Simulation summary

[r²SCAN] orthorhombic neodymium gallate, neutral O vacancy, O-rich chemical potential, lattice site 4c, frac. coords. [0.48, 0.25, 0.58]: formation energy = 5.76 eV
[r2SCAN+rVV10] Ba4SiP4 (P-43n), neutral Si vacancy, site 6c at 0.25 0.5 0, Si-rich: formation energy = 2.61 eV
[r2SCAN+U] MnMgLa₂O₆ (R3̄), neutral Mg vacancy, Mg-rich: formation energy = 8.94 eV
[r2SCAN+rVV10] Al₂Te₅ (C2/m), neutral Te vacancy, Wyckoff position 4i (0.41, 0, 0.12), Te-rich limit: formation energy = 1.25 eV